Simulation summary

Crystal	Space group	Case	Method	a [angstrom]	b [angstrom]	Unit-cell parameter c [angstrom]	Mass density [g/cm^3]	Average nearest-neighbour interatomic distance [angstrom]	Shortest As nearest-neighbour distance [angstrom]
As₃GaIn₄Sb₂	Imm2	biaxially strained by +1.5% in the (010) plane	r2SCAN	4.033	5.795	21.29	6.656	2.813	2.664